First-principles data

At the r2SCAN+rVV10 level, a surface Zr atom (bonded to 6 O, and to O of the adsorbate; 1.7 Å below the adsorbate-free surface's top heavy atom) beside intact adsorbed BuOH on ZrO2(-111) (monoclinic, hydroxylated, bridging OH at 4.5 nm⁻²) (coverage = 0.75/nm2) (remark: a bond of the surface opens) shows a shortest Zr–O bond length of 2.07 Å, a longest Zr–O bond length of 2.24 Å and a bond length between surface Zr and adsorbate O of 2.23 Å.